Computed values

With HISS, we obtain for NiTi2Si2 (P4/mbm) a theoretical energy band gap of 0.00 eV.
With r²SCAN, we obtain for the Pd8As2P (100) surface (C2/m) (13.5 Å thick layer) an average nearest-neighbour interatomic distance of 2.413 Å, an extent of the slab's atomic coordinates along the surface normal of 12.23 Å and a minimum interatomic distance of 2.223 Å.
Calculations on a substitutional Sb impurity at the Si site (Sb_Si) (next to 5 Si, 4 V and 1 W) in MoW2VSi8 (P4/mmm) (1-in-32 replacement) with r²SCAN yield an average DOS within approximately ±0.4 eV of the Fermi level of 0.202 states/eV per atom.
Calculations on K4MgCdSn2 (P-6m2) with r²SCAN yield a theoretical E_LUMO − E_HOMO of 0.000 eV.
With r²SCAN, we obtain for the ZnSrAsF (100) surface (P4/nmm) (6.1 Å thick layer) a specific surface energy of 0.82 J/m^2.
Calculations on a film, in (11-20) orientation, of VTiC2 (thickness t ≈ 7 Å (ordered-cell indices), Cr substitution at the outermost V sites) with r²SCAN yield a magnetic moment per atom of 0.27 μ_B/atom.
Calculations on a film, in (11-20) orientation, of ZnHf2N (thickness t ≈ 10 Å (ordered-cell indices), Mn substitution at the outermost Zn sites) with HSE03 yield a theoretical energy band gap of 0.00 eV.
Calculations on the (11-20) surface of Ti2Ir3Sn2 (R3m) (6.6 Å film) with HSE yield a theoretical energy band gap of 0.00 eV.
Calculations on a neutral Se vacancy in Pd3Pb2Se2 (R-3m) (28-atom cell) with r²SCAN yield an average DOS within approximately ±0.4 eV of the Fermi level of 0.347 states/eV per atom.
Calculations on a substitutional Sb impurity at the W site (SbW) in ReMoW2S8 (Imm2) (1-in-4 replacement) with HSE (remark: doubtful: the average over energy may be far from the value at the Fermi level itself, and can even change the other way) yield an average DOS within approximately ±0.4 eV of the Fermi level of 0.229 states/eV per atom.
Calculations on H substituting for F in SrPO3F (P21/c) (1 in 4) with r2SCANh yield a theoretical widest DOS gap near the Fermi level E_F of 7.330 eV and a theoretical E_LUMO − E_HOMO of 7.330 eV.
With LDA, we obtain for a neutral Ge-site vacancy (VGe) (site 2 of 3) in ordered Sn0.125Ge0.875 (R3) (simulation box of 32 atoms) an average DOS within approximately ±0.4 eV of the Fermi level of 0.283 states/eV per atom.